First-principles data

When the gas-phase abstraction Pt(MeCp)(CH3)3 + NH2 → Pt(MeCp)(CH2)(CH3)2 + NH3 is calculated with PW6B95-D3(BJ)//ωB97X-D3(BJ) (remark: the same calculation in ωB97M-V missed its lab check on activation energies), the H(TS) − H(separated reactants) at 298 K on the doublet (S = 1/2) surface is 10.9 kJ/mol.